{"formula": "polar orthorhombic (Pca21) HfO2 with Sr on 3.12% of the cation sites and compensating vacancies on 1.56% of the O sites", "case": "clamped to the polar phase's (111) plane at +1% biaxial strain, in its own lowest orientation, one quasi-random Hf31SrO63 cell", "xc": "r2SCAN+rVV10", "average QTAIM atomic charge of Sr [e]": 1.59, "average QTAIM atomic charge of Hf [e]": 2.73, "average QTAIM atomic charge of O [e]": -1.37}
{"formula": "antipolar orthorhombic Pbca ZrO2 with a strontium cation fraction of 3.12% and a compensating oxygen-vacancy concentration of 1.56% of O sites", "case": "-1% biaxial strain relative to the polar phase's (001) plane, lowest-energy orientation for this phase, one Zr31SrO63 SQS cell", "xc": "r2SCAN+rVV10", "average QTAIM atomic charge of Sr [e]": 1.59, "average QTAIM atomic charge of Zr [e]": 2.68, "average QTAIM atomic charge of O [e]": -1.35}